Calculated properties

gaseous AlMe2Ph, name: dimethyl(phenyl)aluminium by binary-encounter-Bethe (BEB) theory on Hartree-Fock orbitals with an ωB97M-V threshold (remark: not checked against measurements) => ⟨σ_ion v⟩ for Maxwellian electrons at kT_e = 2 eV 7.1e-16 m³/s, ⟨σ_ion v⟩ for Maxwellian electrons at kT_e = 3 eV 5.1e-15 m³/s, ⟨σ_ion v⟩ for Maxwellian electrons at kT_e = 5 eV 3.1e-14 m³/s, ⟨σ_ion v⟩ for Maxwellian electrons at kT_e = 10 eV 1.5e-13 m³/s
Si-I, Zn–vacancy pair (ZnSi–VSi), minimum-energy configuration at every charge state by HSE06 (remark: the spin is unsure) => Fermi level above EV at which the stable charge state changes between -1 and -2, for a hydrostatic volume change of +1.5% 0.846 eV, thermodynamic transition level -1/-2 above the valence band edge for +2% biaxial strain on (001), in the most stable defect orientation 0.611 eV, ε(-1/-2) − E_VBM for the lowest-energy orientation under [110] uniaxial stress at +1% strain 0.934 eV
low quartz (SiO2), interstitial Fe (Fe_{i}), charge +2, spin 2, about C1 symmetry, nucleus: O with 2 Si at 1.64 to 1.68 Å and 1 Fe at 2.31 Å, 2.31 Å from the atom with the most spin by PBEsol on HSE06 geometries (remark: the sign means little, as η is near 1) => electric quadrupole interaction constant eQV_zz/h of O-17 4.70 MHz
beta-Ga2O3 (C2/m), Ir on Ga's site, on the 4i site with 6 O neighbours at a mean 2.00 Å by r2SCAN with HSE06 band edges (remark: spin-orbit coupling matters here, and is left out; less sure for a partly filled d or f shell; the host's gap may be too narrow) => E(2+/1+) - E_VBM 1.26 eV, E_CBM - E(2+/1+) 2.93 eV, E(1+/0) - E_VBM 2.43 eV, E_CBM - E(1+/0) 1.76 eV; vs experimental value: Ga2O3 (C2/m): defect level below the conduction band = 2.25 eV (single crystal, for Ir, deep donor, Ir3+/Ir4+, Ga(II) site, optical threshold, photoinduced IR absorption)
gallium zinc oxide (amorphous, 5 Ga per 1 Zn), Ga atom (neighbours O at 1.83, 1.84, 1.86 and 1.87 Å; H at 2.14 Å; nearest metal Ga at 3.20 Å; 2.14 Å from the defect) at interstitial H (charge 0; as H on metal; nearest metals Ga at 2.0 Å, Ga at 2.1 Å, Ga at 2.3 Å, Ga at 2.5 Å and Ga at 3.0 Å) by r2SCAN (remark: a learned potential made the glass; this method's Ga and In couplings were 30 to 70% too small in two measured radicals; the isotropic part lacks core polarization; this form is never the stable one in HSE06) => Ga-69 isotropic HFCC -88.3 MHz, smallest-magnitude ⁶⁹Ga A-tensor principal value -85.3 MHz, principal value of A(⁶⁹Ga) with the second-largest magnitude -88.7 MHz, largest-magnitude principal value of the ⁶⁹Ga hyperfine tensor -90.9 MHz
process e⁻ + Cr(CO)5 → Cr(CO)4⁻ + CO (DEA, gas phase) by r2SCAN-D4//ωB97X-D3(BJ) (remark: not checked against measurements) => 0 K thermochemical threshold energy -0.15 eV
amorphous La2O3 film on amorphous HfO2, Hf atom (bonded to 6 O at 2.02 to 2.35 Å; 5.0 Å into the amorphous HfO2 from the interface) in a stack by HSE06 (remark: one small model of the interface) => ground-state IAO charge of Hf 1.50 e
monoclinic Ga1 In1 O4 Zn1 (P2/m, No. 10), Al–vacancy defect pair (AlGa–VO), Ga and Zn ordered in rows, charge +2, C1 symmetry, local vibrational mode: the highest of 4, mainly a stretch of O-Al by r2SCAN (remark: the structure may be metastable in r2SCAN) => mode kinetic energy fraction on O at 1.73 Å from the defect's Al 0.57, proportion of the vibrational mode's kinetic energy localised on the aluminum of the defect 0.35, mode kinetic energy fraction on O at 1.76 Å from the defect's Al 0.02